Simulation summary

Within HSE06, a substitutional manganese impurity at the aluminum site in normal spinel MgAl2O4 (1-in-16 replacement) is found to have a calculated gap between filled and empty levels of 2.917 eV, a net spin moment of the cell of 4 μB and a largest spin moment on one atom of 3.758 μB. Within r2SCAN, a substitutional gallium impurity at the zinc site (site 2 of 2) in CdHgZnTe3 (P3m1, #156) (1-in-8 replacement) (remark: doubtful: the moment doesn't fit the electron count, so bands are partly filled on this k-mesh) is found to have a calculated gap between filled and empty levels of 0.000 eV.